Compound, Symmetry, Theory, Remark, Result
La₂ZrRh₄Ge₃, P4̄m2, r2SCAN, -, single-crystal elastic constant C11 195 GPa; single-crystal elastic constant C12 103 GPa; single-crystal elastic constant C13 110 GPa; single-crystal elastic constant C33 185 GPa; single-crystal elastic constant C44 35.5 GPa; single-crystal elastic constant C66 68.5 GPa
ScFeIr, Imma, r2SCAN, -, single-crystal elastic constant C11 247 GPa; single-crystal elastic constant C12 88.9 GPa; single-crystal elastic constant C13 151 GPa; single-crystal elastic constant C22 332 GPa; single-crystal elastic constant C23 117 GPa; single-crystal elastic constant C33 254 GPa
Ca₅Sn₃F, I4/mcm, r2SCAN, -, single-crystal elastic constant C11 82.5 GPa; single-crystal elastic constant C12 19.4 GPa; single-crystal elastic constant C13 28.3 GPa; single-crystal elastic constant C33 61.2 GPa; single-crystal elastic constant C44 29.7 GPa; single-crystal elastic constant C66 30.7 GPa
Fe₅Ir₇, Cmmm, r2SCAN, -, single-crystal elastic constant C44 184 GPa; single-crystal elastic constant C55 158 GPa; single-crystal elastic constant C66 83.5 GPa
Mn₃FeGe₂, Ibam, r2SCAN, -, single-crystal elastic constant C11 194 GPa; single-crystal elastic constant C12 53.8 GPa; single-crystal elastic constant C13 18.8 GPa; single-crystal elastic constant C22 201 GPa; single-crystal elastic constant C23 57.0 GPa; single-crystal elastic constant C33 193 GPa
Ti3SiN, Cmcm, r2SCAN, -, single-crystal elastic constant C44 123 GPa; single-crystal elastic constant C55 149 GPa; single-crystal elastic constant C66 170 GPa
C₁₆H₁₆Ag₂F₆N₂O₆S₄, P1̄, r²SCAN+rVV10, -, single-crystal elastic constant C24 1.1 GPa; single-crystal elastic constant C25 1.7 GPa; single-crystal elastic constant C26 -1.0 GPa; single-crystal elastic constant C34 1.1 GPa; single-crystal elastic constant C35 -8.6 GPa; single-crystal elastic constant C36 -0.4 GPa
Sr3WO6, P21/c, r2SCAN, -, single-crystal elastic constant C46 -9.8 GPa
MnPt₂Cu, P4/mmm, r2SCAN, -, single-crystal elastic constant C11 314 GPa; single-crystal elastic constant C12 104 GPa; single-crystal elastic constant C13 172 GPa; single-crystal elastic constant C33 223 GPa; single-crystal elastic constant C44 98.1 GPa; single-crystal elastic constant C66 64.0 GPa
TaWAl₂, Pm, r2SCAN, -, single-crystal elastic constant C44 63.3 GPa; single-crystal elastic constant C55 90.7 GPa; single-crystal elastic constant C66 92.7 GPa; single-crystal elastic constant C15 0.8 GPa; single-crystal elastic constant C25 -49.9 GPa; single-crystal elastic constant C35 40.6 GPa
SrPaCl₆, R3̄, r²SCAN+rVV10, -, single-crystal elastic constant C11 28.9 GPa; single-crystal elastic constant C12 11.3 GPa; single-crystal elastic constant C13 14.3 GPa; single-crystal elastic constant C33 26.3 GPa; single-crystal elastic constant C44 12.4 GPa; single-crystal elastic constant C14 -4.4 GPa
Ag₆ClF₅, C2/m, r2SCAN, elastically unstable, single-crystal elastic constant C46 8.9 GPa
Cu₂Ga₂Te₃S, C2, r²SCAN+rVV10, -, single-crystal elastic constant C44 39.8 GPa; single-crystal elastic constant C55 27.5 GPa; single-crystal elastic constant C66 42.8 GPa; single-crystal elastic constant C15 -10.8 GPa; single-crystal elastic constant C25 0.9 GPa; single-crystal elastic constant C35 10.1 GPa
Zr4Ga2CN, P-3m1, r2SCAN, -, single-crystal elastic constant C11 273 GPa; single-crystal elastic constant C12 75.8 GPa; single-crystal elastic constant C13 89.2 GPa; single-crystal elastic constant C33 246 GPa; single-crystal elastic constant C44 103 GPa; single-crystal elastic constant C14 0.6 GPa
SrZnSbF, P4/nmm, r2SCAN, -, single-crystal elastic constant C11 114 GPa; single-crystal elastic constant C12 18.8 GPa; single-crystal elastic constant C13 34.4 GPa; single-crystal elastic constant C33 65.3 GPa; single-crystal elastic constant C44 10.9 GPa; single-crystal elastic constant C66 16.1 GPa
Sr3MgSn3, C2/m, r2SCAN, -, single-crystal elastic constant C11 58.2 GPa; single-crystal elastic constant C12 24.8 GPa; single-crystal elastic constant C13 19.0 GPa; single-crystal elastic constant C22 73.4 GPa; single-crystal elastic constant C23 16.3 GPa; single-crystal elastic constant C33 79.9 GPa